DFT results

With GGA-PBEsol, we obtain for C migration along the Σ9 (221)[1-10] symmetrical tilt grain boundary in fcc Ag (remark: the same calculation in r2SCAN missed its lab check) a diffusion barrier of interstitial C along [1-10] of 0.26 eV and a diffusion barrier of interstitial C along [11-4] of 0.89 eV.
With GGA-PBEsol, we obtain for boundary diffusion of C along the Σ13 (510)[001] symmetric tilt GB in body-centered cubic Mo (remark: the same calculation in r2SCAN missed its lab check) a diffusion barrier of interstitial C along [001] of 1.64 eV and a diffusion barrier of interstitial C along [1-50] of 3.08 eV.
Calculations on C diffusion along the Σ11 (113)[1-10] symmetric tilt grain boundary in fcc Au with GGA-PBEsol (remark: the same calculation in r2SCAN missed its lab check) yield a diffusion barrier of interstitial C along [1-10] of 0.73 eV and a diffusion barrier of interstitial C along [33-2] of 0.88 eV.